With r2SCAN molecular dynamics, we obtain for the recoil ejection of SiF from the surface of Si(100)(2×1) with H–Si–Si–H dimers after replacement of H by F to a coverage of 6.8 × 10¹⁴ atoms/cm² (kick along the outward normal to the group SiF as a whole, which has 3 Si-Si bonds to the surface and whose Si lies 1.51 Å below the highest atom, 1.18 nm² cell at 0 K, one trajectory after a recoil of 8.461 eV) a net restoring force F acting on the recoiling SiF at 103.52 fs of 0.77 eV/Å and a net restoring force F acting on the recoiling SiF at 129.67 fs of 0.43 eV/Å.